| Crystal | Symmetry | Method | Calculated least direct gap [eV] | Calculated band gap with spin-orbit coupling [eV] |
|---|---|---|---|---|
| C4H6N2O6 | P-1, no. 2 | HSE06 | 4.81 | 4.74 |